r2SCAN+rVV10 on rescaled r2SCAN geometries predicts that an interstitial He atom (He_i) in molybdenum in Im-3m (p(He) = 1 bar, compound formation neglected) (remark: not checked against measurements) has a base-10 logarithm of the solid solubility of helium at 100 °C in atoms per matrix atom of -78.8, a base-10 logarithm of the solid solubility of helium at 400 °C in atoms per matrix atom of -46.1 and a base-10 logarithm of the solid solubility of helium at 800 °C in atoms per matrix atom of -30.9.
PBEsol on rescaled r2SCAN geometries predicts that He trapped at a vacancy in tungsten in Im-3m (exposed to He at a partial pressure of 1 bar, vacancy population equilibrated, in the absence of compound formation) (remark: not checked against measurements) has a base-10 logarithm of the solid solubility of helium at 100 °C in atoms per matrix atom of -73.4, a base-10 logarithm of the solid solubility of helium at 400 °C in atoms per matrix atom of -43.4 and a base-10 logarithm of the solid solubility of helium at 800 °C in atoms per matrix atom of -29.5.
r2SCAN+rVV10 on rescaled r2SCAN geometries predicts that an interstitial He atom (He_i) in iridium in Fm-3m (p(He) = 1 bar, compound formation neglected) (remark: not checked against measurements) has a base-10 logarithm of the solid solubility of helium at 100 °C in atoms per matrix atom of -96.2, a base-10 logarithm of the solid solubility of helium at 400 °C in atoms per matrix atom of -55.5 and a base-10 logarithm of the solid solubility of helium at 800 °C in atoms per matrix atom of -36.7.
PBEsol on rescaled r2SCAN geometries predicts that an interstitial He atom (He_i) in copper dialuminide in I4/mcm (p(He) = 1 bar, compound formation neglected) (remark: not checked against measurements) has a base-10 logarithm of the solid solubility of helium at 100 °C in atoms per matrix atom of -36.9, a base-10 logarithm of the solid solubility of helium at 400 °C in atoms per matrix atom of -23.3 and a base-10 logarithm of the solid solubility of helium at 800 °C in atoms per matrix atom of -17.0.